Simulation summary

1. fcc Cu(111) / L12 Al3Lu(111) junction, written bottom/top, 16:3 surface unit cells matched, mismatch strain up to 0.4%, each crystal twisted by 30° from the previous one (close-packed rows): r2SCAN (remark: an idealized interface) net Bader charge per area of the lower Cu -6.0 e/nm², net Bader charge per area of the upper Al3Lu 6.0 e/nm²
2. fcc Cu(111) / Mo-terminated A15 Mo3Si(001) junction, written bottom/top, 17:4 surface unit cells matched, mismatch strain up to 1.9%, each crystal twisted by 7° from the previous one (close-packed rows): r2SCAN (remark: an idealized interface; a lower structure may exist) net Bader charge per area of the lower Cu -2.9 e/nm², net Bader charge per area of the upper Mo3Si 2.9 e/nm²
3. fcc Cu(111) / L10 TiAl(101) junction, written bottom/top, 18:7 surface unit cells matched, mismatch strain up to 1%, each crystal twisted by 19° from the previous one (close-packed rows): r2SCAN (remark: an idealized interface) net Bader charge per area of the lower Cu -5.6 e/nm², net Bader charge per area of the upper TiAl 5.6 e/nm²